| crystal | space group | system | theory | remark | ionization potential [eV] |
|---|---|---|---|---|---|
| Rb₂HOBr | P2₁/m | (010) surface, 11.0 Å film | HISS | - | 6.1 |
| In2Ga3P2Sb3 | Cm | (010) surface, 6.4 Å film | PBEsol | - | 4.9 |
| La4N2SSe2 | C2/m | (010) surface, 8.0 Å film | HSE06 | - | 3.9 |
| BiGaSe3 | P21/m | (010) surface, 7.8 Å film | LDA | doubtful: the cells may differ in a second way, such as a distortion that only some of them made, so their differences needn't come from the stated change | 5.5 |